Computed values

AlCl2 on the (111) surface of molybdenum by r²SCAN+rVV10//rev-vdW-DF2 (remark: the same calculation in rev-vdW-DF2 missed its lab check) → formation energy relative to Al(s), HCl(g) and H2(g) -5.36 eV
Al(C2H5)3Cl adsorbed on Al-terminated Al3Ta(110) by RPBE//rev-vdW-DF2 (remark: the same calculation in rev-vdW-DF2 missed its lab check) → ΔE_form (ref. Al(s), CH4(g), HCl(g), H2(g)) 3.48 eV
cyclo[CCHCHCHCH] adsorbed on Al/Ni-terminated NiAl(110) by RPBE//rev-vdW-DF2 (remark: the same calculation in rev-vdW-DF2 missed its lab check) → formation energy (reference species: CH4(g), H2(g)) 7.61 eV
interstitial Cl in amorphous Ga-Zn-O with an Ga/Zn atomic ratio of 1/5, at a site where it relaxes in charge state -1 to a chloride ion with Cl–Zn bond lengths of 2.37, 2.41 and 2.81 Å, Fermi level at the CBM, relative to ½Cl2 by HISS (remark: a learned potential made the glass; not checked against measurements; one site in one model) → E_form, charge state -1 -1.88 eV
Cl_O in amorphous In-Ga-Zn-O (In:Ga:Zn = 1:3:2), mean across sites, E_F at CBM, reservoirs ½Cl2 and ½O2 by DD-PBE0 (remark: a learned potential made the glass; not checked against measurements; some of its traps are shallow in r2SCAN, and may ionise in a larger cell) → E_form, charge state -1 2.51 eV
CHCCH adsorbed on N/Ti-terminated TiN(100) by r²SCAN+rVV10//rev-vdW-DF2 (remark: the same calculation in rev-vdW-DF2 missed its lab check) → formation energy (reference species: CH4(g), H2(g)) 5.45 eV
SiH3SiH2 adsorbed on Si-terminated NiSi2(111) by r²SCAN+rVV10//rev-vdW-DF2 (remark: the same calculation in rev-vdW-DF2 missed its lab check) → formation energy (reference species: SiH4(g), H2(g)) -0.79 eV
RuO_ads on ruthenium (10-15) by r²SCAN+rVV10//rev-vdW-DF2 (remark: the same calculation in rev-vdW-DF2 missed its lab check) → formation energy relative to Ru(s), H2O(g) and H2(g) -0.39 eV
substitutional N at the O site in amorphous InGaZnO4 quenched at 3 K/ps, O position with first-shell Ga at 1.84, 1.86 Å and In at 2.20 Å in the undefected host, E_F at the CB minimum, (1/2)N2 and (1/2)O2 as energy references by HSE06 (relaxed in HSE06) (remark: a learned potential made the glass; not checked against measurements, and a related check on crystals missed; one site in one model) → E_form, charge state 0 4.66 eV, E_form, charge state -1 3.38 eV
CH2 adsorbed on Ir(111) precovered with 7.8 CH3 per nm², 1.03 nm² cell by r²SCAN+rVV10//rev-vdW-DF2 (remark: the same calculation in rev-vdW-DF2 missed its lab check on clean surfaces; the layer rearranges into a higher form than its reference, and a lower one may exist; an adsorbed state may be short-lived) → formation energy (reference species: CH4(g), H2(g)) 1.48 eV, E_ads − E_ads(clean surface), positive if weaker 0.83 eV
Rh(cyclo[CH2CH2CHCHCH2CHCHCH])Cp adsorbed on Rh(211) by rev-vdW-DF2 (remark: this method missed its lab check; some starts fell apart, so it may be short-lived) → formation energy relative to Rh(s), CH4(g) and H2(g) 10.11 eV
O interstitial in 1:2:1 (In:Ga:Zn) amorphous In-Ga-Zn oxide, at a site where it rests at charge 0 as a peroxide ion, with O bonded to Ga at 1.93 Å, Zn at 2.11 Å, and O bonded to Ga at 1.93 Å, In at 2.23 Å, Fermi level at the conduction band minimum, against ½O2 by HSE06 (relaxed in HSE06) (remark: a learned potential made the glass; not checked against measurements, and a related check on crystals missed; one site in one model) → E_form, charge state 0 1.18 eV, E_form, charge state -1 0.14 eV, E_form, charge state -2 -1.15 eV
F-for-O substitution in amorphous In-Ga oxide with 2 In to every 1 Ga, O position with first-shell Ga at 1.87, 1.92 Å and In at 2.24 Å in the undefected host, E_F at the CB minimum, (1/2)F2 and (1/2)O2 as energy references by HISS (remark: a learned potential made the glass; not checked against measurements; one site in one model; may include the glass's own relaxation) → E_form, charge state +1 -1.13 eV
chain-C6 adsorbed on Al/Co-terminated CoAl(110), chain-C6: a chain of bare carbon atoms by optB88-vdW//rev-vdW-DF2 (remark: the same calculation in rev-vdW-DF2 missed its lab check) → formation energy (reference species: CH4(g), H2(g)) 9.91 eV
N on O's site in amorphous In-Ga-Zn oxide (In:Ga:Zn = 10:1:1), at an O site originally bonded to In at 2.01 Å, In at 2.12 Å, In at 2.14 Å, Fermi level at the conduction band minimum, against ½N2 and ½O2 by r2SCAN meta-GGA (remark: a learned potential made the glass; not checked against measurements, and a related check on crystals missed; a single hole may be bound too weakly; one site in one model) → E_form, charge state 0 4.68 eV
interstitial C near the interface of SiO2 on the polar faces of 4H-SiC, 6.8 Å into the 4H-SiC from interface 1, the Si face, (0001), of 4H-SiC against SiO2, bonded to 1 C + 2 Si at charge +2, bonded to 1 C + 3 Si at charge -2, Fermi level at the VBM of 4H-SiC, against graphite by HSE06 hybrid DFT (remark: one site in one model; not checked against measurements) → E_form(q = +1) 4.91 eV, E_form(q = 0) 6.60 eV, E_form(q = -1) 8.99 eV, E_form(q = -2) 11.75 eV
titanium disilicide (space group Fddd), neutral Si vacancy (V(Si)), chemical-potential range limited by precipitation of the pure elements or by vacancies forming spontaneously, without other compounds as competing phases by optB86b-vdW on r²SCAN geometries (remark: not checked against measurements) → formation energy under Ti-rich conditions 1.72 eV, formation energy under Si-rich conditions 2.54 eV
N-for-O substitution in amorphous In-Zn oxide with 1 In to every 3 Zn, on O site, pre-defect bond distances 2.02 Å to Zn and 2.11/2.11/2.45 Å to In, E_C − E_F = 0, w.r.t. ½N2 and ½O2 by r2SCAN meta-GGA (remark: a learned potential made the glass; not checked against measurements, and a related check on crystals missed; a single hole may be bound too weakly; one site in one model) → E_form, charge state 0 4.53 eV
surface-bound Mo(OH)Cl4 on silicon-terminated tetragonal MoSi2(112) by r²SCAN+rVV10//rev-vdW-DF2 (remark: the same calculation in rev-vdW-DF2 missed its lab check) → ΔE_form (ref. Mo(s), HCl(g), H2O(g), H2(g)) -4.67 eV
peroxide defect formed by hole self-trapping (charge state +2) in amorphous In-Ga-Zn-O (In:Ga:Zn = 3:2:1), on atoms within a few Å of an O site at the top of the valence band, originally bonded to Zn at 1.90 Å, Ga at 1.90 Å, Zn at 1.97 Å, In at 2.18 Å, Fermi level at the conduction band minimum, against the perfect film by HSE06 hybrid DFT (remark: a learned potential made the glass; not checked against measurements, and a related check on crystals missed; one site in one model) → E_form, charge state +2 3.03 eV
CH3C(CH2)N_ads on nickel (111) by RPBE//rev-vdW-DF2 (remark: the same calculation in rev-vdW-DF2 missed its lab check) → formation energy relative to CH4(g), NH3(g) and H2(g) 3.99 eV
interstitial Cl in amorphous In-Ga oxide (In:Ga = 1:2), at a site where it rests at charge -1 as a chloride ion, with Cl bonded to Ga at 2.33 Å, Fermi level at the conduction band minimum, against ½Cl2 by HSE06 (relaxed in HSE06) (remark: a learned potential made the glass; not checked against measurements; one site in one model; includes a lasting rearrangement of the glass) → E_form, charge state -1 -0.29 eV
Zr(N(CH3)2)2 adsorbed on Si-terminated ZrSi2(021) (axes c < a < b) by r²SCAN+rVV10//rev-vdW-DF2 (remark: the same calculation in rev-vdW-DF2 missed its lab check) → ΔE_form (ref. Zr(s), CH4(g), NH3(g), H2(g)) 1.14 eV
interstitial O in amorphous In-Ga-O with an In/Ga atomic ratio of 1/1, at a site where it rests at charge 0 as a peroxide ion, with O bonded to Ga at 1.92 Å, In at 2.27 Å, and O bonded to Ga at 1.91 Å, Ga at 2.05 Å, Fermi level at the conduction band minimum, against ½O2 by HSE06 hybrid DFT (remark: a learned potential made the glass; not checked against measurements, and a related check on crystals missed; a single hole may be bound too weakly; one site in one model) → E_form, charge state -1 0.69 eV
Ta(NH3)Cl4 adsorbed on the N termination of epsilon-TaN(10-11) by optB88-vdW//rev-vdW-DF2 (remark: the same calculation in rev-vdW-DF2 missed its lab check; some starts fell apart, so it may be short-lived) → ΔE_form (ref. Ta(s), HCl(g), NH3(g), H2(g)) -8.62 eV
interstitial O atom in the vicinity of the a-Al2O3/a-InGaZnO4 interface, 2.3 Å into the amorphous Al2O3 from interface 1, bonded to 1 Al + 1 In + 1 O at charge +1, bonded to 2 Al + 1 In at charge -2, Fermi level at the VBM of amorphous InGaZnO4, against O2 molecules by HISS (remark: one site in one model; includes a wider rearrangement of the stack; not converged with the cell's size; not checked against measurements) → E_form(q = 0) 1.04 eV, E_form(q = -2) 5.11 eV
interstitial F in amorphous In-Zn-O with an In/Zn atomic ratio of 1/5, site of a threefold-coordinated fluoride anion at charge -1, F–Zn distances of 1.99, 2.01 and 2.17 Å, Fermi energy at the conduction band edge, with respect to ½F2 by r2SCAN meta-GGA (remark: a learned potential made the glass; not checked against measurements; one site in one model; includes a lasting rearrangement of the glass) → E_form, charge state -1 -3.28 eV
interstitial O2 in a-Ga2O3, void-adjacent site where it sits as triplet O2 in charge state 0, neither O bonded to a metal, E_F at the CBM, relative to O2 gas by DD-PBE0 (remark: a learned potential made the glass; not checked against measurements, and a related check on crystals missed; without dispersion; one site in one model) → E_form, charge state 0 0.91 eV, E_form, charge state -1 -1.09 eV, E_form, charge state -2 -2.69 eV
Al(CH3)2Cp adsorbed on Al-terminated RuAl(100) by optB88-vdW//rev-vdW-DF2 (remark: the same calculation in rev-vdW-DF2 missed its lab check) → formation energy (against Al(CH3)2Cp(g)) -1.66 eV, formation energy relative to Al(s), CH4(g) and H2(g) 5.19 eV
Si-terminated PtSi(011) with adsorbed cyclo[C(CH)CHCHCHCH] (axes b < a < c) by rev-vdW-DF2 (remark: this method missed its lab check) → formation energy (reference species: CH4(g), H2(g)) 6.25 eV
Ni(CH3N(CH3)CH2C(CH3)O) adsorbed on Ni/Si-terminated NiSi(010) (axes b < a < c) by r²SCAN+rVV10//rev-vdW-DF2 (remark: the same calculation in rev-vdW-DF2 missed its lab check) → formation energy with Ni(s), CH4(g), H2O(g), NH3(g) and H2(g) as reference species 2.52 eV
F_O in amorphous In-Ga-Zn-O (In:Ga:Zn = 1:3:6), mean across sites, E_F at CBM, reservoirs ½F2 and ½O2 by HSE06 hybrid DFT (remark: a learned potential made the glass; not checked against measurements) → E_form, charge state +1 -0.50 eV